DFT results

| Formula | Symmetry | Case | Functional | Remark | S-wave velocity of the polycrystalline material [km/s] | Θ<sub>D</sub> (elastic) [K] | measured |
|---|---|---|---|---|---|---|---|
| In2BSb3 | Imm2 | - | DFT (PBEsol) | - | 2.179 | 237.9 | - |
| Al | - | - | DFT-LDA | - | 3.614 | 478.5 | transverse speed of sound = 3111 m/s, or 3.111 km/s (isotropic, derived from tabulated elastic moduli), Debye temperature = 428 K (low-temperature value) |
| zinc-blende Si<sub>0.5</sub>Ge<sub>0.5</sub> | - | - | MACE-MPA-0 (machine-learned potential) | - | 3.337 | 395.9 | - |
| Hf2GaAl | Cmmm | - | DFT (PBE) | - | 2.409 | 301.3 | - |
| TiSiO<sub>4</sub> | Cmmm, orthorhombic | - | r2SCAN meta-GGA | - | 6.147 | 973.6 | - |
| ordered Si<sub>0.5</sub>Sn<sub>0.5</sub> | P6<sub>3</sub>mc, hexagonal | - | GFN1-xTB (tight binding) | - | 2.238 | 248.0 | - |
| Ga<sub>4</sub>PAsSb<sub>2</sub> | I-4, tetragonal | - | DFT-LDA | - | 2.747 | 314.6 | - |
| Hg<sub>3</sub>SeTe<sub>2</sub> | P3m1, trigonal | - | DFT (PBE) | doubtful: the k-mesh, or the interpolation on it, may be too coarse | 1.248 | 128.0 | - |
| Ga2Al2As3Sb | Pm | - | DFT-LDA | - | 2.941 | 338.8 | - |
| Al2AsBi | P3m1 | on the lattice of Al2AsSb | DFT (PBE) | doubtful: the k-mesh, or the interpolation on it, may be too coarse | 2.125 | 236.9 | - |
| ordered Mg<sub>0.75</sub>Zn<sub>0.25</sub>O | Cmmm, orthorhombic | - | DFT-LDA | - | 5.142 | 808.0 | - |
| Sc5AlN6 | Cm | - | DFT (PBEsol) | - | 4.427 | 633.2 | - |
| ordered Ge<sub>0.1</sub>Si<sub>0.9</sub> | R3m, rhombohedral | - | GFN1-xTB (tight binding) | - | 4.317 | 508.9 | - |
| ordered AlP<sub>0.8</sub>As<sub>0.2</sub> | I-4, tetragonal | - | DFT (PBEsol) | - | 4.093 | 492.6 | - |
| Ga<sub>3</sub>PAs<sub>2</sub> | Imm2, orthorhombic | - | r²SCAN+D3(BJ) | - | 3.224 | 382.2 | - |
| PbCaO<sub>2</sub> | Pmma, orthorhombic | - | DFT (PBE) | - | 1.736 | 225.4 | - |
| 2H-SiC | - | - | DFT (PBEsol) | - | 7.580 | 1140 | SiC (phase not stated): transverse speed of sound = 7.27 km/s (approximate), Debye temperature = 1200 K (298 K) |
| YLuSi<sub>2</sub>O<sub>7</sub> | C2/c, monoclinic | - | MACE-MPA-0 (machine-learned potential) | - | 3.574 | 504.9 | - |
| TiMoN | C2, monoclinic | - | SevenNet-l3i5 (machine-learned potential) | - | 3.450 | 500.9 | - |
| C49 HfSi2 | Cmcm | - | DFT (PBEsol) | - | 3.535 | 462.6 | - |
| YScO<sub>3</sub> | P6<sub>3</sub>/mmc, hexagonal | - | r2SCAN meta-GGA | - | 4.114 | 573.6 | - |
| TiMo | Cmmm | - | DFT (PBEsol) | - | 2.430 | 328.9 | - |
| wurtzite GaAs | P63mc | - | Tersoff (force field) | - | 2.715 | 318.4 | GaAs (F-43m): transverse speed of sound = 3.35 km/s (300 K); GaAs (zincblende, F-43m): Debye temperature = 355 K |
| ordered In<sub>0.75</sub>Ga<sub>0.25</sub>N | Pm, monoclinic | - | r²SCAN+SOC | - | 3.118 | 426.2 | - |